Computed values

crystal	space group	case	method	remark	result
trigonal Mo₂NbSe₂Te₄	P3m1, #156	-4.5% biaxial strain parallel to (0001), zero out-of-plane strain	HSE06	-	calculated Eg 0.00 eV
ZnPt2In	Pmm2	+1% biaxial strain in the (010) plane	AM05	-	minimum optical phonon frequency ω_min at the Γ point (imaginary modes negative) 48.17 1/cm
HfRu4Pt	F-43m	-	LAK	-	density of states N(E) averaged over approximately EF ± 0.2 eV 1.509 states/eV per atom
monoclinic Zn₆TiZrY₄	C2/m, #12	-	r²SCAN	without LO-TO splitting	highest optical phonon frequency at Γ 188 1/cm
tetragonal Mg₄Rb₂KCsSb₄	I4mm, #107	-	r²SCAN+D3(BJ)	-	mean atomic volume 33.4 A^3/atom
tetragonal Zn₄HfY₃	P4/mmm, #123	lattice parameters set to Sc₃HfZn₄ values	HSE06	-	calculated Eg 0.00 eV
tetragonal CaGeN	P4/nmm, #129	uniaxially strained by +1% along [001]	MACE-MPA-0 (machine-learned potential)	-	minimum optical phonon frequency ω_min at the Γ point (imaginary modes negative) 110.2 1/cm
orthorhombic AuCa₂	Cmce, #64	uniaxially strained by +1% along [100]	PET-OMat-S (machine-learned potential)	-	mean atomic volume 34.5 A^3/atom
trigonal Zn₂CdMg₃O₆	P3m1, #156	-	PBEsol	without LO-TO splitting	highest optical phonon frequency at Γ 625 1/cm
tetragonal In₂LaO₄I	P4/mmm, #123	-	mBEEF	-	mean atomic volume 18.9 A^3/atom
trigonal Hf₃CN₂	P3̄m1, #164	-	PET-OMAD-S (machine-learned potential)	without LO-TO splitting	highest optical phonon frequency at Γ 629 1/cm
Rb2PoI6	I4/m	-	MVS	-	calculated Eg (direct) 2.662 eV
BiSb3Se6	Pm	-	PET-OMAD-S+D3(BJ) (machine-learned potential)	-	minimum optical phonon frequency ω_min at the Γ point (imaginary modes negative) 49.93 1/cm
monoclinic NbTaLu₂Se₈	C2, #5	-	PBEsol	-	density of states N(E) averaged over approximately EF ± 0.4 eV 0.151 states/eV per atom
rhombohedral BaSrBr₂	R3̄m, #166	lattice parameters set to SrCaBr₂ values	PBEsol	-	calculated Eg 0.00 eV
trigonal CuNiCo	P3m1, #156	-	PBEsol+SOC	-	calculated Eg 0.00 eV
cubic GaNiPtHf	F4̄3m, #216	-	PBEsol	-	heat of formation -0.71 eV atom⁻¹
tetragonal BiCa₄S₂I	I4/mmm, #139	-	PET-OMat-S (machine-learned potential)	-	elastic stiffness c44 18.92 GPa; ν_VRH 0.236; polycrystalline longitudinal elastic wave velocity vl 4.275 km s⁻¹; transverse elastic wave velocity in the polycrystal 2.514 km s⁻¹; Debye temperature derived from elastic moduli 269.2 K
orthorhombic Pb₃SeO₄I₂	Amm2, #38	-	PBEsol	-	Hill-averaged shear modulus GH 21.88 GPa; polycrystalline Young's modulus (Hill) 56.58 GPa; ν_VRH 0.293; polycrystalline longitudinal elastic wave velocity vl 3.073 km s⁻¹; transverse elastic wave velocity in the polycrystal 1.663 km s⁻¹
orthorhombic AuKS	Pnma, #62	-	HSE06	-	calculated Eg 3.00 eV
trigonal Ga₂BP₃	P3m1, #156	-	MS2	-	mean atomic volume 17.6 A^3/atom
monoclinic PdTe₅	P2/m, #10	applied [100]–[010] shear of +1.8%	PBEsol	-	minimum optical phonon frequency ω_min at the Γ point (imaginary modes negative) 63.11 1/cm
tetragonal GaCa₂Sr	P4/mmm, #123	-	PBEsol	-	basal-plane ρλ 19.03 10⁻¹⁶ Ω m²; ρ0λ along c 13.81 10⁻¹⁶ Ω m²; ν_VRH 0.236; polycrystalline longitudinal elastic wave velocity vl 3.799 km s⁻¹; transverse elastic wave velocity in the polycrystal 2.234 km s⁻¹; Debye temperature derived from elastic moduli 227.1 K
orthorhombic CaSr₅GeO₈	Immm, #71	-	vdW-DF	doubtful: it includes the strain energy of another functional's geometry	energy of mixing ΔE_mix (reference states: Ca₆GeO₈ and Sr₆GeO₈, both in space group Fm3̄m) 12.71 meV/atom
tetragonal AlHg₂CuTe₄	I4̄2m, #121	-	r²SCAN+SOC	doubtful: the gap is so narrow that the bands may be inverted	CBM effective mass 0.04 mₑ
orthorhombic Ba₃SeTe₂	Immm, #71	-	vdW-DF3-opt2	-	calculated Eg (direct) 1.814 eV
Li2RaSiS4	I-42m	-	r²SCAN+D4	-	directional harmonic mean hole mass ⟨1/mh*⟩⁻¹ 1.079 mₑ
tetragonal Ag₅Ti	P4/mmm, #123	-	PBEsol	without LO-TO splitting	highest optical phonon frequency at Γ 221 1/cm
monoclinic Ti₂HfGeO₈	P2/m, #10	-	WC	-	calculated Eg 1.67 eV
tetragonal NaHI₂	I4/mcm, #140	-	r²SCAN	-	heat of formation -0.80 eV atom⁻¹
delta-AuSn	P63/mmc	-	HSE12	-	density of states N(E) averaged over approximately EF ± 0.2 eV 0.302 states/eV per atom; mean Fermi velocity ⟨vF⟩ 12.06 10⁵ m/s
monoclinic ZrHfAl₄N₄	P2/m, #10	-	r²SCAN+rVV10	-	density of states N(E) averaged over approximately EF ± 0.4 eV 0.273 states/eV per atom